First-principles data

r²SCAN + T-matrix gives cadmium replacing silicon (Cd_Si) in 4H-SiC (4H, Si(h) site, q = -2) (remark: not checked against measurements; the defect's scattering is probably a little low; a charged defect's resonance can depend on the cell's size) a lowest phonon scattering resonance frequency (sharp or broad) from phase-shift analysis of 4.1 THz. r²SCAN + T-matrix predicts that an arsenic interstitial (As_i) in cubic diamond (C) (net charge: +2, unpaired electrons: 1) (remark: not checked against measurements; leaves out scattering by the defect's spin or reorientation) has a lowest phonon scattering resonance frequency (sharp or broad) from phase-shift analysis of 6.4 THz.